Q: What does DFT-PBE give for the (100) surface of MoGeSi (Pmn2$_{1}$) (3.4 Å slab)?
A: The WF is 4.47 eV.

Q: What does DFT-PBEsol give for the (100) surface of α-MoSi2 (I4/mmm) (6.4 Å film)?
A: The WF is 4.75 eV.
When MoSi2 (I4/mmm) is measured, the work function is 4.73 eV.

Task: estimate the DFT (LDA) result for the (11-20) surface of Pb2SSe (R-3m) (6.4 Å film) (remark: doubtful: the cell's symmetry or starting geometry may have kept it from a lower structure).
Answer: WF 4.44 eV

Task: estimate the DFT-PBE result for the (001) surface of Mo$_{3}$Ge$_{2}$Si$_{4}$ (C2/m) (12.4 Å slab).
Answer: WF 4.52 eV

Q: What does DFT-PBEsol give for Cd at the Bi position in a sheet of SnBiSbSe$_{4}$ (sublattice concentration 1/4) (remark: doubtful)?
A: The WF is 5.59 eV.

Task: estimate the r²SCAN+SOC result for the (001) surface of ThB$_{12}$ (Fm-3m) (11.3 Å slab).
Answer: WF 4.96 eV

Task: estimate the DFT-r2SCAN result for the (001) surface of Pb3Se2Te (Immm) (6.6 Å film).
Answer: WF 4.32 eV

Task: estimate the DFT-PBEsol result for the (110) surface of B2 CoFe (Pm-3m) (6.0 Å slab).
Answer: WF 4.91 eV

Q: What does DFT-PBE give for the (001) surface of NbS$_{2}$ (P4$_{2}$/mnm) (9.9 Å slab)?
A: The WF is 4.87 eV.

Q: What does rVV10 give for the (100) surface of TaSiAs (P4/nmm) (5.2 Å slab)?
A: The WF is 4.79 eV.

Q: What does DFT (LDA) give for the (100) surface of marcasite-type FeSe$_{2}$ (Pnnm) (21.2 Å slab)?
A: The WF is 4.95 eV.

Task: estimate the DFT-PBEsol result for the (010) surface of InGaSb2 (Cm) (5.7 Å film).
Answer: WF 4.37 eV

Q: What does DFT-PBE give for the (100) surface of SrCu$_{2}$Sb$_{2}$ (P4/nmm) (4.5 Å slab)?
A: The WF is 3.67 eV.

Q: What does DFT (LDA) give for a (0001) film of Au$_{2}$InGa$_{2}$ (roughly 13 angstroms thick, using the ordered phase's crystallographic axes, outermost gallium atoms replaced by germanium)?
A: The WF is 4.57 eV.

Q: What does DFT-PBEsol give for the (11-20) surface of TiCu (P-6m2) (8.1 Å slab)?
A: The WF is 3.27 eV.

Q: What does PBE+D3(BJ) give for a sheet of NbSnS$_{4}$ (P2/m) (4 ML)?
A: The WF is 5.73 eV.

Q: What does DFT-PBE give for the (100) surface of BaAg$_{2}$As$_{2}$ (I4/mmm) (6.7 Å slab)?
A: The WF is 3.21 eV.

Task: estimate the DFT-PBE result for the (100) surface of ZrGa$_{3}$ (I4/mmm) (3.9 Å slab).
Answer: WF 3.87 eV

Task: estimate the PW91 result for the (001) surface of brezinaite (Cr3S4) (C2/m) (10.8 Å film).
Answer: WF 5.06 eV

Task: estimate the DFT-PBEsol result for the (11-20) surface of TaSiC$_{2}$ (R3m) (8.0 Å slab).
Answer: WF 4.17 eV

Task: estimate the DFT (LDA) result for the (001) surface of GeSb (Fm-3m) (14.3 Å slab).
Answer: WF 4.52 eV

Task: estimate the DFT-HSE06 result for P at the Se position in a sheet of HfSe$_{2}$ (-0.8% in-plane biaxial strain, 7.14% P doping).
Answer: WF 6.39 eV

Q: What does r²SCAN+rVV10 give for a sheet of TaMoSe$_{4}$ (Cm) (2 ML)?
A: The WF is 5.65 eV.

Task: estimate the r²SCAN+D3(BJ) result for the (11-20) surface of AgInSn (P3m1) (6.9 Å slab).
Answer: WF 4.11 eV

Q: What does DFT-PBEsol give for the (10-10) surface of CV2 (P-3m1) (9.9 Å film)?
A: The WF is 3.30 eV.

Task: estimate the DFT-PBE result for the (001) surface of C54 TiSi2 (Fddd) (10.7 Å film).
Answer: WF 3.68 eV
When TiSi2 (Fddd) is measured, the work function is 4 eV.

Q: What does PBEsol+D3(BJ) give for the (10-10) surface of InAlAs2 (P-3m1) (10.0 Å film)?
A: The WF is 5.11 eV.

Task: estimate the DFT-r2SCAN result for the (100) surface of TiPtSi$_{2}$ (Pmn2$_{1}$) (4.0 Å slab).
Answer: WF 4.65 eV

Task: estimate the DFT-PBE result for the (100) surface of In$_{2}$AlNSb$_{2}$ (I-4m2) (4.1 Å slab).
Answer: WF 4.15 eV

Task: estimate the PBE+D3(BJ) result for a sheet of VSSe (P6$_{3}$mc) (2 ML) (remark: doubtful).
Answer: WF 5.48 eV

Task: estimate the DFT (LDA) result for As substituting for Te (site 5 of 6) in a sheet of InSb3Te6 (1 in 12) (remark: doubtful).
Answer: WF 5.10 eV

Task: estimate the PBE+D3(BJ) result for a (100) film of SrSnP (approximately 9 Å thick, indexed in the unit cell of the ordered structure).
Answer: WF 3.37 eV